Sr20Ge11 (space group Amm2), (110) surface plane | r2SCAN | work function φ: 2.26 eV
TbSiSe3 (space group R-3) | HSE06 (remark: 4f levels left out) | computed minimum direct band gap: 2.22 eV | computed band gap including spin-orbit coupling: 2.16 eV